{"compound": "MoTe2", "space_group": "R3m", "method": "r2SCAN's bands fitted to HSE06's (with spin-orbit coupling)", "E_g of the adopted band structure in HSE06 with spin-orbit interaction [eV]": 0.87}